Calculated properties

formula	system	theory	remark	C 1s XPS peak position on a binding-energy scale zeroed at the adsorbate-free surface's vacuum level and calibrated with one measured line [eV]
am-SiO2 with a surface OH concentration of 4.1 per nm²	C atom (in a molecule with no bond to the surface; bonded to 3 H and C) of intact adsorbed EtOH, surface coverage 0.69 nm⁻²	r2SCAN ΔSCF on r2SCAN+rVV10 geometries	its lab check passed, but had no case like this; one small patch, and a learned potential made the glass; the surface is metastable, as it has a lower form	290.27
bare Si(100) p(2×2) surface with tilted dimers	C atom (bonded to 3 H and C) of intact adsorbed BuSH, surface coverage 0.85 nm⁻²	r2SCAN ΔSCF on r2SCAN+rVV10 geometries	its lab check passed, but had no case like this	289.77